Simulation summary

Crystal	Case	Theory	Remark	Result
H-covered GaP(001)-2×2	neutral O atom on P's site, one hydrogen atom per dimer, 1.18 nm² surface cell	HSE06-D3(BJ)//r²SCAN+rVV10	r2SCAN+rVV10 missed its lab check; includes a rearrangement of the surface	segregation energy from the ninth atomic layer to the third atomic layer (negative if favourable) -0.59 eV; segregation energy from the ninth atomic layer to the seventh atomic layer (negative if favourable) -0.03 eV
clean GaAs(001)-c(4×4)β	neutral Cd atom on Ga's site, 1.28 nm² cell	HSE06-D3(BJ)//r²SCAN+rVV10	r2SCAN+rVV10 missed its lab check; may include the trapping of the dopant's carrier	segregation energy from the ninth atomic layer to the third atomic layer (negative if favourable) -0.67 eV; segregation energy from the ninth atomic layer to the fifth atomic layer (negative if favourable) -0.13 eV